Formula & Space group & Theory & Remark & Result \\
\hline
tetragonal BeZnSi$_2$P$_4$ & I$\bar{4}$, tetragonal & DFT (r2SCAN) & signs depend on the cell's orientation & piezoelectric constant d14 1.3 pC/N; piezoelectric constant d15 -0.1 pC/N; piezoelectric constant d31 0.1 pC/N; piezoelectric constant d36 1.4 pC/N \\
monoclinic Hf$_2$Se$_3$S$_3$ & Pm, monoclinic & r²SCAN+rVV10 and r²SCAN & signs depend on the cell's orientation & piezoelectric constant d31 0.1 pC/N; piezoelectric constant d32 0.1 pC/N; piezoelectric constant d33 0.7 pC/N; piezoelectric constant d35 -0.4 pC/N \\
ABW-type LiZnPO$_4$·H$_2$O & - & DFT (r2SCAN) & signs depend on the cell's orientation & piezoelectric constant d15 -4.5 pC/N; piezoelectric constant d24 -3.7 pC/N; piezoelectric constant d31 -2.1 pC/N; piezoelectric constant d32 0.0 pC/N; piezoelectric constant d33 6.6 pC/N \\
hexagonal SrCaAs$_2$ & P$\bar{6}$2m, hexagonal & r²SCAN+rVV10 and r²SCAN & signs depend on the cell's orientation & piezoelectric constant d11 -2.1 pC/N \\
PtGaTaO6 & P42nm & DFT (r2SCAN) & signs depend on the cell's orientation & piezoelectric constant d15 0.4 pC/N; piezoelectric constant d31 0.4 pC/N; piezoelectric constant d33 -1.4 pC/N \\
half-Heusler TaRuSb & - & DFT (r2SCAN) & signs depend on the cell's orientation & piezoelectric constant d14 -14.6 pC/N \\
trigonal SrRhTeO$_6$ & P312, trigonal & r²SCAN and HSE06 & signs depend on the cell's orientation & piezoelectric constant d14 -2.4 pC/N; piezoelectric constant d22 -2.0 pC/N \\
In2AsP & I-42d & r²SCAN+rVV10 and r²SCAN & signs depend on the cell's orientation & piezoelectric constant d14 0.4 pC/N; piezoelectric constant d36 0.5 pC/N \\
Cu2InAlSe3S & P1 & DFT (r2SCAN) & signs depend on the cell's orientation & piezoelectric constant d11 0.3 pC/N; piezoelectric constant d12 0.6 pC/N; piezoelectric constant d13 -0.2 pC/N; piezoelectric constant d14 2.8 pC/N; piezoelectric constant d15 -0.4 pC/N; piezoelectric constant d16 0.4 pC/N \\
triclinic PtSi$_3$P$_2$ & P1, triclinic & DFT (r2SCAN) & signs depend on the cell's orientation & piezoelectric constant d11 0.0 pC/N; piezoelectric constant d12 -0.1 pC/N; piezoelectric constant d13 0.2 pC/N; piezoelectric constant d14 -0.2 pC/N; piezoelectric constant d15 0.3 pC/N; piezoelectric constant d16 -1.2 pC/N \\
CaYO2(O2) & Cm & r²SCAN and HSE06 & signs depend on the cell's orientation & piezoelectric constant d31 0.4 pC/N; piezoelectric constant d32 0.7 pC/N; piezoelectric constant d33 -1.6 pC/N; piezoelectric constant d35 -2.1 pC/N \\
CuHg2AlTe4 & Pmn21 & r²SCAN+rVV10 and r²SCAN & signs depend on the cell's orientation & piezoelectric constant d15 6.2 pC/N; piezoelectric constant d24 4.3 pC/N; piezoelectric constant d31 1.9 pC/N; piezoelectric constant d32 2.0 pC/N; piezoelectric constant d33 -2.3 pC/N \\
orthorhombic KNaNbOF$_5$ & Pna2$_1$, orthorhombic & DFT (r2SCAN) & signs depend on the cell's orientation & piezoelectric constant d15 9.0 pC/N; piezoelectric constant d24 3.0 pC/N; piezoelectric constant d31 4.7 pC/N; piezoelectric constant d32 -2.5 pC/N; piezoelectric constant d33 1.2 pC/N \\
YScO3 & P63cm & DFT (r2SCAN) & signs depend on the cell's orientation & piezoelectric constant d15 0.2 pC/N; piezoelectric constant d31 0.2 pC/N; piezoelectric constant d33 -1.5 pC/N \\
orthorhombic Na$_2$UTeO$_7$ & Ama2, orthorhombic & DFT (r2SCAN) & signs depend on the cell's orientation & piezoelectric constant d15 -6.0 pC/N; piezoelectric constant d24 -1.3 pC/N; piezoelectric constant d31 -1.0 pC/N; piezoelectric constant d32 -0.1 pC/N; piezoelectric constant d33 -4.0 pC/N \\
monoclinic Zn$_4$MnTe$_5$ & Cm, monoclinic & r²SCAN+rVV10 and PBEsol+U & signs depend on the cell's orientation & piezoelectric constant d11 -0.7 pC/N; piezoelectric constant d12 0.5 pC/N; piezoelectric constant d13 0.3 pC/N; piezoelectric constant d15 -0.6 pC/N; piezoelectric constant d24 1.1 pC/N; piezoelectric constant d26 0.5 pC/N \\
sodalite-type Ca$_4$Al$_6$O$_{12}$Te & - & DFT (r2SCAN) & signs depend on the cell's orientation & piezoelectric constant d14 13.8 pC/N \\
orthorhombic Ca$_2$Ru$_2$O$_7$ & Ima2, orthorhombic & r²SCAN and HSE06 & signs depend on the cell's orientation & piezoelectric constant d15 3.3 pC/N; piezoelectric constant d24 1.6 pC/N; piezoelectric constant d31 1.1 pC/N; piezoelectric constant d32 -1.3 pC/N; piezoelectric constant d33 1.7 pC/N \\
tetragonal iron thiogallate & I$\bar{4}$2m, tetragonal & r²SCAN and HSE06 & signs depend on the cell's orientation & piezoelectric constant d14 -1.6 pC/N; piezoelectric constant d36 1.3 pC/N \\
rhombohedral Ba$_3$Dy$_4$O$_9$ & R32, rhombohedral & DFT (r2SCAN) & signs depend on the cell's orientation & piezoelectric constant d11 0.2 pC/N; piezoelectric constant d14 -4.5 pC/N \\
monoclinic BaAg$_2$GeSe$_2$S$_2$ & C2, monoclinic & r²SCAN+rVV10 and r²SCAN & signs depend on the cell's orientation & piezoelectric constant d14 -1.2 pC/N; piezoelectric constant d16 -2.2 pC/N; piezoelectric constant d21 -6.6 pC/N; piezoelectric constant d22 2.5 pC/N; piezoelectric constant d23 2.5 pC/N; piezoelectric constant d25 -3.4 pC/N \\
defect chalcopyrite CdAl$_2$Te$_4$ & - & r²SCAN+rVV10 and r²SCAN & signs depend on the cell's orientation & piezoelectric constant d14 4.9 pC/N; piezoelectric constant d15 -0.6 pC/N; piezoelectric constant d31 -0.3 pC/N; piezoelectric constant d36 5.3 pC/N \\
tetragonal MgAs$_4$ & P4$_1$2$_1$2, tetragonal & DFT (r2SCAN) & signs depend on the cell's orientation & piezoelectric constant d14 -3.1 pC/N \\
AgBiFe2O6(O2) & P1 & PBEsol+U & signs depend on the cell's orientation & piezoelectric constant d31 2.9 pC/N; piezoelectric constant d32 0.5 pC/N; piezoelectric constant d33 -4.8 pC/N; piezoelectric constant d34 4.5 pC/N; piezoelectric constant d35 5.5 pC/N; piezoelectric constant d36 14.0 pC/N \\